{"compound": "aqueous-phase reaction [TiO(H₂O)₅]²⁺ + C₂H₆O₂ → [TiO(C₂H₆O₂)(H₂O)₃]²⁺ + 2 H₂O", "system": "ligand, in any protonation state: ethylene glycol", "method": "ωB97M-V/SMD//B3LYP-D4 with 12 explicit outer waters plus a DLPNO-CCSD(T) correction found without them", "remark": "not checked against measurements, and ωB97M-V/SMD's mean absolute error on binding constants is 2.5 log units", "log10 equilibrium constant (25 °C)": 2.0}
{"compound": "conversion of [Ge(OH)₅]⁻ by C₂H₆O₂ into [Ge(C₂H₄O₂)(OH)₃]⁻ plus 2 H₂O in aqueous solution", "system": "ligand, in any protonation state: ethylene glycol", "method": "r2SCAN-D4/SMD//B3LYP-D4 with 12 explicit outer waters", "remark": "not checked against measurements, and ωB97M-V/SMD's mean absolute error on binding constants is 2.5 log units", "log10 equilibrium constant (25 °C)": 3.4}
{"compound": "solution equilibrium [WO₂(C₂HO₄)(C₂O₄)(OH)]^2- + C₂H₂O₄ <=> [WO(C₂O₄)₃]^2- + 2 H₂O with water as the solvent", "system": "ligand, in any protonation state: oxalate", "method": "r2SCAN-D4/SMD//B3LYP-D4 with no outer waters", "remark": "not checked against measurements, and ωB97M-V/SMD's mean absolute error on binding constants is 9.3 log units", "log10 equilibrium constant (25 °C)": 1.9}
{"compound": "the aqueous equilibrium [Zr(OH)4(H2O)2] + C7H5NO4 ⇌ [Zr(C7H3NO4)(OH)2(H2O)2] + 2 H2O", "system": "ligand, in any protonation state: dipicolinate", "method": "ωB97M-V/SMD//B3LYP-D4 with no outer waters", "remark": "not checked against measurements, and ωB97M-V/SMD's mean absolute error on binding constants is 9.3 log units", "log10 equilibrium constant (25 °C)": 18.7, "ΔrG⦵(25 °C) [kJ mol⁻¹]": -106.8}
{"compound": "ligand exchange [VO(H₃SiO₄)(OH)(H₂O)₃]⁺ + H₄SiO₄ → [VO(H₃SiO₄)₂(H₂O)₃]⁺ + H₂O in water", "system": "ligand, in any protonation state: silicate", "method": "ωB97M-V/SMD//B3LYP-D4 with 12 explicit outer waters", "remark": "not checked against measurements, and ωB97M-V/SMD's mean absolute error on binding constants is 2.5 log units", "log10 equilibrium constant (25 °C)": 0.1, "ΔrG⦵(25 °C) [kJ mol⁻¹]": -0.5}
{"compound": "conversion of [As(C₂H₄NO₂)(OH)₅]⁻ by C₂H₅NO₂ into [AsO(C₂H₄NO₂)₂(OH)₂]⁻ plus 2 H₂O in aqueous solution", "system": "ligand, in any protonation state: glycinate", "method": "DLPNO-CCSD(T)/CBS//B3LYP-D4 plus ωB97M-V/SMD solvation with no outer waters", "remark": "not checked against measurements, and ωB97M-V/SMD's mean absolute error on binding constants is 9.3 log units", "log10 equilibrium constant (25 °C)": 1.9}
{"compound": "the aqueous equilibrium [Hf(OH)2(H2O)6]²⁺ + C6H6O ⇌ [Hf(C6H5O)(OH)(H2O)6]²⁺ + H2O", "system": "ligand, in any protonation state: phenolate", "method": "ωB97M-V/C-PCM//B3LYP-D4 with no outer waters", "remark": "not checked against measurements, and ωB97M-V/SMD's mean absolute error on binding constants is 9.3 log units", "log10 equilibrium constant (25 °C)": 1.4}
{"compound": "the aqueous equilibrium [Hf(C2O4)(OH)4]²⁻ + C2H2O4 ⇌ [Hf(C2O4)2(OH)2(H2O)]²⁻ + H2O", "system": "ligand, in any protonation state: oxalate", "method": "DLPNO-CCSD(T)/CBS//B3LYP-D4 plus ωB97M-V/SMD solvation with no outer waters", "remark": "not checked against measurements, and ωB97M-V/SMD's mean absolute error on binding constants is 9.3 log units", "log10 equilibrium constant (25 °C)": 18.5}
{"compound": "solution equilibrium [Si(C₂O₄)₂(OH)₂]^2- + C₂H₂O₄ <=> [Si(C₂O₄)₃]^2- + 2 H₂O with water as the solvent", "system": "ligand, in any protonation state: oxalate", "method": "ωB97M-V/SMD//B3LYP-D4 with no outer waters", "remark": "not checked against measurements, and ωB97M-V/SMD's mean absolute error on binding constants is 9.3 log units", "log10 equilibrium constant (25 °C)": 10.1, "ΔrG⦵(25 °C) [kJ mol⁻¹]": -57.7}
{"compound": "conversion of [TaO(OH)₄(H₂O)]⁻ by C₂H₄O₃ into [Ta(C₂H₂O₃)(OH)₄]⁻ plus 2 H₂O in aqueous solution", "system": "ligand, in any protonation state: glycolate", "method": "ωB97M-V/SMD//B3LYP-D4 with no outer waters", "remark": "not checked against measurements, and ωB97M-V/SMD's mean absolute error on binding constants is 9.3 log units", "log10 equilibrium constant (25 °C)": 11.6, "ΔrG⦵(25 °C) [kJ mol⁻¹]": -66.4}
{"compound": "[Hf(OH)₆]²⁻ + C₉H₇NO ⇌ [Hf(C₉H₆NO)(OH)₅]²⁻ + H₂O in water", "system": "ligand, in any protonation state: 8-hydroxyquinolinate", "method": "r2SCAN-D4/SMD//B3LYP-D4 with 12 explicit outer waters", "remark": "not checked against measurements, and ωB97M-V/SMD's mean absolute error on binding constants is 2.5 log units; a structure keeps a stray imaginary mode", "log10 equilibrium constant (25 °C)": 8.2}
{"compound": "the aqueous equilibrium [Zr(OH)2(H2O)6]²⁺ + C2H6O2 ⇌ [Zr(C2H5O2)(OH)(H2O)5]²⁺ + 2 H2O", "system": "ligand, in any protonation state: ethylene glycol", "method": "ωB97M-V/C-PCM//B3LYP-D4 with no outer waters", "remark": "not checked against measurements, and ωB97M-V/SMD's mean absolute error on binding constants is 9.3 log units", "log10 equilibrium constant (25 °C)": 1.3}
{"compound": "reaction [Hf(OH)₄(H₂O)₂] + C₉H₇NO ⇌ [Hf(C₉H₆NO)(OH)₃(H₂O)] + 2 H₂O in aqueous solution", "system": "ligand, in any protonation state: 8-hydroxyquinolinate", "method": "LC-ωPBE-D3(BJ)/SMD//B3LYP-D4 with no outer waters", "remark": "not checked against measurements, and ωB97M-V/SMD's mean absolute error on binding constants is 9.3 log units", "log10 equilibrium constant (25 °C)": 8.3}
{"compound": "formation of [MoO(C₂H₆O₇P₂)(OH)(H₂O)₂] and H₂O from [MoO(OH)₃(H₂O)] and C₂H₈O₇P₂ in aqueous solution", "system": "ligand, in any protonation state: 1-hydroxyethane-1,1-diphosphonate", "method": "r2SCAN-D4/SMD//B3LYP-D4 with 12 explicit outer waters", "remark": "not checked against measurements, and ωB97M-V/SMD's mean absolute error on binding constants is 2.5 log units", "log10 equilibrium constant (25 °C)": 5.3}
{"compound": "[WO₄]²⁻ + C₂H₅NO₂ ⇌ [WO₃(C₂H₃NO₂)]²⁻ + H₂O in water", "system": "ligand, in any protonation state: acetohydroxamate", "method": "LC-ωPBE-D3(BJ)/SMD//B3LYP-D4 with no outer waters", "remark": "not checked against measurements, and ωB97M-V/SMD's mean absolute error on binding constants is 9.3 log units", "log10 equilibrium constant (25 °C)": 0.7}
{"compound": "[TiO(OH)₄]²⁻ + C₇H₆O₃ ⇌ [Ti(C₇H₄O₃)(OH)₄]²⁻ + H₂O in water", "system": "ligand, in any protonation state: salicylate", "method": "DLPNO-CCSD(T)/CBS//B3LYP-D4 plus ωB97M-V/SMD solvation with no outer waters", "remark": "not checked against measurements, and ωB97M-V/SMD's mean absolute error on binding constants is 9.3 log units", "log10 equilibrium constant (25 °C)": 10.3}
{"compound": "formation of [WO₂(C₂H₄O₂)(OH)(H₂O)]⁻ from [WO₃(OH)]⁻ and C₂H₆O₂ in water", "system": "ligand, in any protonation state: ethylene glycol", "method": "LC-ωPBE-D3(BJ)/SMD//B3LYP-D4 with no outer waters", "remark": "not checked against measurements, and ωB97M-V/SMD's mean absolute error on binding constants is 9.3 log units", "log10 equilibrium constant (25 °C)": -1.1}
{"compound": "the aqueous equilibrium [TeO(OH)2(H2O)2] + C2H4O2 ⇌ [Te(C2H3O2)(OH)3(H2O)2]", "system": "ligand, in any protonation state: acetate", "method": "r2SCAN-D4/SMD//B3LYP-D4 with 12 explicit outer waters", "remark": "not checked against measurements, and ωB97M-V/SMD's mean absolute error on binding constants is 2.5 log units", "log10 equilibrium constant (25 °C)": 2.0}
{"compound": "the aqueous equilibrium [TiO(H2O)5]²⁺ + C7H6O3 ⇌ [Ti(C7H5O3)(OH)(H2O)3]²⁺ + 2 H2O", "system": "ligand, in any protonation state: salicylate", "method": "r2SCAN-D4/SMD//B3LYP-D4 with no outer waters", "remark": "not checked against measurements, and ωB97M-V/SMD's mean absolute error on binding constants is 9.3 log units", "log10 equilibrium constant (25 °C)": 1.9}
{"compound": "aqueous-phase reaction [Hf(OH)₂(H₂O)₆]²⁺ + C₁₀H₁₆N₂O₈ → [Hf(C₁₀H₁₄N₂O₈)(H₂O)₂]²⁺ + 6 H₂O", "system": "ligand, in any protonation state: ethylenediaminetetraacetate", "method": "ωB97M-V/SMD//B3LYP-D4 with 12 explicit outer waters", "remark": "not checked against measurements, and ωB97M-V/SMD's mean absolute error on binding constants is 2.5 log units", "log10 equilibrium constant (25 °C)": 15.6, "ΔrG⦵(25 °C) [kJ mol⁻¹]": -89.2}
{"compound": "conversion of [TeO(OH)₅]⁻ by C₄H₆O₆ into [Te(C₄H₃O₆)(OH)₄]⁻ plus 2 H₂O in aqueous solution", "system": "ligand, in any protonation state: L-tartrate", "method": "LC-ωPBE-D3(BJ)/SMD//B3LYP-D4 with no outer waters", "remark": "not checked against measurements, and ωB97M-V/SMD's mean absolute error on binding constants is 9.3 log units", "log10 equilibrium constant (25 °C)": 9.8}
{"compound": "solution-phase exchange [AsO₂(H₃SiO₄)(OH)]⁻ + H₄SiO₄ ⇄ [AsO₂(H₃SiO₄)₂]⁻ + H₂O (solvent: water)", "system": "ligand, in any protonation state: silicate", "method": "DLPNO-CCSD(T)/CBS//B3LYP-D4 plus ωB97M-V/SMD solvation with no outer waters", "remark": "not checked against measurements, and ωB97M-V/SMD's mean absolute error on binding constants is 9.3 log units", "log10 equilibrium constant (25 °C)": -1.1}
{"compound": "formation of [WO₂(C₃H₄O₃)(OH)(H₂O)]⁻ from [WO₃(OH)]⁻ and C₃H₆O₃ in water", "system": "ligand, in any protonation state: L-lactate", "method": "r2SCAN-D4/SMD//B3LYP-D4 with 12 explicit outer waters", "remark": "not checked against measurements, and ωB97M-V/SMD's mean absolute error on binding constants is 2.5 log units", "log10 equilibrium constant (25 °C)": 8.5}
{"compound": "reaction of [TiO(H₂O)₅]²⁺ with C₄H₆O₅ in water to give [TiO(C₄H₆O₅)(H₂O)₄]²⁺ and H₂O", "system": "ligand, in any protonation state: L-malate", "method": "r2SCAN-D4/SMD//B3LYP-D4 with no outer waters", "remark": "not checked against measurements, and ωB97M-V/SMD's mean absolute error on binding constants is 9.3 log units", "log10 equilibrium constant (25 °C)": -1.6}
{"compound": "solution-phase exchange [Ge(OH)₅]⁻ + C₆H₆O₃ ⇄ [Ge(C₆H₅O₃)(OH)₄]⁻ + H₂O (solvent: water)", "system": "ligand, in any protonation state: maltolate", "method": "ωB97M-V/SMD//B3LYP-D4 with 12 explicit outer waters", "remark": "not checked against measurements, and ωB97M-V/SMD's mean absolute error on binding constants is 2.5 log units", "log10 equilibrium constant (25 °C)": 8.9, "ΔrG⦵(25 °C) [kJ mol⁻¹]": -50.5}
{"compound": "reaction [Mo(OH)₄(H₂O)₂] + C₂H₅NO₂ ⇌ [Mo(C₂H₄NO₂)(OH)₃(H₂O)] + 2 H₂O in aqueous solution", "system": "ligand, in any protonation state: glycinate", "method": "r2SCAN-D4/SMD//B3LYP-D4 with 12 explicit outer waters", "remark": "not checked against measurements, and ωB97M-V/SMD's mean absolute error on binding constants is 2.5 log units", "log10 equilibrium constant (25 °C)": 2.7}
{"compound": "aqueous-phase reaction [Hf(OH)₂(H₂O)₆]²⁺ + C₇H₆O₃ → [Hf(C₇H₄O₃)(H₂O)₆]²⁺ + 2 H₂O", "system": "ligand, in any protonation state: salicylate", "method": "LC-ωPBE-D3(BJ)/SMD//B3LYP-D4 with no outer waters", "remark": "not checked against measurements, and ωB97M-V/SMD's mean absolute error on binding constants is 9.3 log units", "log10 equilibrium constant (25 °C)": 6.3}
{"compound": "formation of [AsO(C₂H₃O₂)₂(OH)₂]⁻ from [AsO₂(C₂H₃O₂)(OH)]⁻ and C₂H₄O₂ in water", "system": "ligand, in any protonation state: acetate", "method": "PBE0-D3(BJ)/SMD//B3LYP-D4 with 12 explicit outer waters", "remark": "not checked against measurements, and ωB97M-V/SMD's mean absolute error on binding constants is 2.5 log units; a species may have a lower form", "log10 equilibrium constant (25 °C)": -5.8}
{"compound": "reaction [Ti(C₅H₇O₂)(OH)₃(H₂O)] + C₅H₈O₂ ⇌ [TiO(C₅H₇O₂)₂(H₂O)] + 2 H₂O in aqueous solution", "system": "ligand, in any protonation state: acetylacetonate", "method": "ωB97M-V/C-PCM//B3LYP-D4 with no outer waters", "remark": "not checked against measurements, and ωB97M-V/SMD's mean absolute error on binding constants is 9.3 log units", "log10 equilibrium constant (25 °C)": 2.6}
{"compound": "conversion of [TaO(OH)₄(H₂O)]⁻ by C₉H₇NO into [TaO(C₉H₆NO)(OH)₃]⁻ plus 2 H₂O in aqueous solution", "system": "ligand, in any protonation state: 8-hydroxyquinolinate", "method": "r2SCAN-D4/SMD//B3LYP-D4 with 12 explicit outer waters", "remark": "not checked against measurements, and ωB97M-V/SMD's mean absolute error on binding constants is 2.5 log units", "log10 equilibrium constant (25 °C)": 10.4}
{"compound": "solution-phase exchange [MoO₂(C₃H₂O₄)(OH)(H₂O)]⁻ + C₃H₄O₄ ⇄ [MoO₂(C₃H₂O₄)(C₃H₃O₄)(H₂O)]⁻ + H₂O (solvent: water)", "system": "ligand, in any protonation state: malonate", "method": "r2SCAN-D4/SMD//B3LYP-D4 with 12 explicit outer waters", "remark": "not checked against measurements, and ωB97M-V/SMD's mean absolute error on binding constants is 2.5 log units", "log10 equilibrium constant (25 °C)": -3.6}
{"compound": "the aqueous equilibrium [MoO2(C2O4)(OH)(H2O)]⁻ + C2H2O4 ⇌ [MoO2(C2H2O4)(C2O4)(OH)]⁻ + H2O", "system": "ligand, in any protonation state: oxalate", "method": "LC-ωPBE-D3(BJ)/SMD//B3LYP-D4 with no outer waters", "remark": "not checked against measurements, and ωB97M-V/SMD's mean absolute error on binding constants is 9.3 log units", "log10 equilibrium constant (25 °C)": -1.8}